ordered Ga₂.₅Al₀.₅NP₂ (space group Cm, #8) / DFT-r2SCAN / a 13.57 angstrom / lattice constant b 3.630 angstrom / cell parameter along the c axis 8.588 angstrom